Calculated properties

Formula; Case; Functional; Ge-F distance at the transition state (a bond that the reaction forms) [Å]; Ge-H distance at the transition state (a bond that the reaction forms) [Å]; Scissile F–H bond length in the transition structure [Å]; TS bond distance of the Ge–Ge bond cleaved in the reaction [Å]; Lower bound on the imaginary frequency of the transition state [1/cm]
H/Ge(110) at a coverage of one H on every top-layer Ge atom; "etch step (*Ge)(*GeH)GeF2 + HF(g) → (*GeH)GeF3 + *GeH (HF breaking the Ge-Ge back bond; once the site has reacted with 1 HF), simulation cell of 1.36 nm²"; r²SCAN+rVV10; 2.05; 1.97; 1.05; 3.29; 229